(110) Mo2WO6 surface (P42/mnm), outermost layer O, subsurface 2 O by r2SCAN+U => filled surface-state level above Ev 0.98 eV, isotropic surface stress f (tensile positive) 0.1 N/m
HoCo3Cu2 (P6/mmm), (10-10) surface, ending in Cu over 2 Co by r2SCAN => work function Φ 4.41 eV